First-principles data

In2K2O6Pb [C2/m, no. 12] / DD-RSH-CAM with spin-orbit coupling / calculated excess of the least direct gap over the band gap by DD-RSH-CAM: 0.05 eV
V3Au2 [I4/mmm] / r²SCAN, from the Fermi surface / mean plasma frequency: 3.68 eV
Al2Ge2Tb [P-3m1, no. 164] / r²SCAN+rVV10, for the best-conducting or the mean polarisation / photon energy at which transitions between bands give an ε2 of 1 for the best-conducting or the mean polarisation: 0.33 eV
O3TiTl2 [Pnma, no. 62] / hybrid DFT (HSE06) / calculated band gap: 2.8 eV